Cu$_{2}$MgSiSe$_{3}$S in Cm, N$_{Se}$ defect by r2SCAN, against HSE06's band edges → acceptor ionisation energy (E$_{A}$ − E$_{V}$) 0.56 eV, depth of the defect's deepest level from the nearer band edge 0.56 eV
MnSi$_{31}$B$_{16}$P$_{16}$ in C2 by r²SCAN → formation energy per atom -0.18 eV/atom
Sb$_{14}$Te$_{13}$S$_{8}$(0001) surface in R$\bar{3}$ by r2SCAN+rVV10 → surface energy 0.15 J/m^2
Na$_{3}$Mg$_{4}$InSi$_{8}$O$_{22}$F$_{2}$ in P1 by r²SCAN → calculated band-gap energy 4.97 eV
La$_{2}$HgO$_{4}$ in C2/m by HSE06 → formation energy per atom -2.68 eV/atom
tetragonal Sr$_{2}$FeReO$_{6}$ by r²SCAN → net magnetization 0.30 μB/atom; vs experimental value: saturation moment per atom 0.27 μB (double perovskite)
MnCo$_{3}$Si$_{4}$ in R3 by r²SCAN → largest atom-resolved magnetic moment 0.61 μ_B, magnetization 0.27 T, unsigned degree of spin polarisation at E$_{F}$ 41 %, energy by which FM order is favored over the best competing order 26 meV per magnetic atom
MnPt8 in I4/mmm by r²SCAN → shear elastic modulus 84 GPa, Young's modulus E 226 GPa
GdMoO$_{4}$F(10$\bar{2}$) surface in P2$_{1}$/c by r²SCAN → surface energy 0.44 J/m^2
Y16CrSe15S16 in Cm by r²SCAN → atomic volume 23.6 A^3/atom
CuMg$_{2}$AlS$_{4}$ in I$\bar{4}$2m by HSE06 → calculated band-gap energy 3.47 eV
KLaTe$_{2}$ in R$\bar{3}$m by G0W0@r2SCAN → calculated electronic energy gap E$_{g}$ in the G0W0 approximation 2.67 eV
O3-NaTiO$_{2}$(0001) surface by r²SCAN → adsorption energy E$_{ads}$ of H at the r2SCAN level -0.236 eV
YTa$_{3}$N$_{6}$ in P2$_{1}$/m, S$_{i}$ defect by r²SCAN → S–host binding energy for a single guest atom -3.41 eV, effective volume of one added sulfur atom 30.4 Å3, change in total magnetization of the cell upon insertion of one S atom 0.00 μ_B
Cs$_{4}$ZnO$_{3}$ in P2$_{1}$/c by r²SCAN → D$_{calc}$ 5.05 g/cm³, energy relative to competing phases -24 meV atom⁻¹, E$_{coh}$ 2.93 eV/atom
YMgAu(10$\bar{1}$1) surface in P$\bar{6}$2m by r²SCAN → surface energy 1.19 J/m^2
K$_{4}$Zr$_{5}$O$_{12}$ in P$\bar{3}$m1 by r2SCAN+rVV10 → formation energy per atom -3.24 eV/atom
Sr$_{2}$Fe$_{2}$Ge$_{2}$N(001) surface in C2/m by r²SCAN (remark: on (001), next to Ge and Sr) → r2SCAN E$_{act}$ for H$_{2}$_ads dissociation 0.59 eV, r2SCAN activation energy for H$_{2}$ dissociation from the gas phase 0.476 eV, DFT-r2SCAN energy of side-by-side H$_{2}$ dissociation products 0.42 eV, transition-state (TS) energy for H$_{2}$ splitting at the r2SCAN level 0.48 eV
CuAlSeS in I2$_{1}$2$_{1}$2$_{1}$ by r²SCAN → D$_{calc}$ 4.21 g/cm³, energy relative to competing phases 9 meV atom⁻¹, E$_{coh}$ 4.10 eV/atom
SrCaSn(010) surface in Pnma, against: InP by r2SCAN+rVV10 → ionisation potential from a semi-local functional 3.38 eV, CBM depth below vacuum (semi-local functional) 2.86 eV
Pb8Ti7VO24 in Pm-3m, species: O2 by HSE06 → energy release (−ΔE) on reactive uptake of O$_{2}$ 1.10 eV per molecule, gravimetric O$_{2}$ uptake in the first step 1.2 %
Na$_{5}$TbMo$_{4}$O$_{16}$ in I4$_{1}$/a by r²SCAN (remark: may include the filling of a band) → voltage to remove the most loosely bound sodium atom 4.96 V, binding energy of the most easily removed Na atom 4.96 eV
Ce$_{3}$Zn$_{4}$Si$_{4}$ in Immm by r²SCAN (remark: the magnetic order is undecided) → largest atom-resolved magnetic moment 0.97 μ_B, magnetization 0.16 T, unsigned degree of spin polarisation at E$_{F}$ 30 %
Cu$_{2}$ZnSnTeSe$_{3}$(01$\bar{1}$) surface in P1 by HSE06, as a correction to r2SCAN+rVV10 → HSE06 ionization potential 5.25 eV, hybrid-functional (HSE06) electron affinity at the most stable facet 4.30 eV
KPdSn$_{2}$ in Cmcm by r²SCAN → formation energy per atom -0.42 eV/atom
diamond cubic Si in Fd-3m by r²SCAN → shear elastic modulus 69 GPa, Young's modulus E 166 GPa; vs experimental value: shear modulus 68.1 GPa (Voigt average of single-crystal constants), Young's modulus 160 GPa (diamond)
CaY2Te4 in P2/m by HSE06 with spin-orbit coupling → offset of the lowest direct bandgap above the fundamental bandgap (HSE06 hybrid functional with spin–orbit interaction) 0.00 eV, SOC-induced band gap narrowing (HSE06) 0.31 eV
Fe$_{14}$InSn in P4/mmm by r²SCAN → formation energy per atom 0.14 eV/atom
LaAuO in P4/nmm by r²SCAN → atomic volume 20.7 A^3/atom
TmAl in Cmcm by r2SCAN+rVV10 → D$_{calc}$ 7.07 g/cm³, energy relative to competing phases 35 meV atom⁻¹, N(E$_{F}$) 0.62 per eV per atom; vs experimental value: TmAl (phase not stated): density 7.215 g/cm³ (X-ray density)
MgSc$_{2}$O$_{4}$ in Fd$\bar{3}$m, H$_{i}$ defect by derived from the study of a defect (r2SCAN, against HSE06's band edges), and from the study of self-trapping (r2SCAN, with the carrier's self-interaction removed) → energy cost of replacing a hole with a proton -1.29 eV
Gd$_{2}$Fe$_{17}$C$_{3}$ in R$\bar{3}$m by r²SCAN → largest atom-resolved magnetic moment 7.07 μ_B, magnetization 1.17 T, unsigned degree of spin polarisation at E$_{F}$ 28 %, energy by which FM order is favored over the best competing order -30 meV per magnetic atom